First-principles data

Q: What does HSE06-D3(BJ)//r2SCAN+rVV10 give for the reaction O-H* + Hf(MeCp)2Me2 → O-Hf(MeCp)Me2* + MeCpH (Hf(MeCp)2Me2 = dimethylbis(methylcyclopentadienyl)hafnium) at a full inhibitor layer of aniline (bound by aniline + OH* → C6H6N* + H2O; 4.2 per nm²), less one molecule per cell, on amorphous HfO2 with 6.7 OH/nm² (1.19 nm² periodic slab model) (remark: not checked against measurements; a surface atom is drawn up, over an unknown barrier; one patch of a glass that a learned potential made)?
A: The reaction energy with the products still adsorbed, referenced to the separated reactants is 1.71 eV and the reaction energy from the separated reactants to the separated products is 0.84 eV.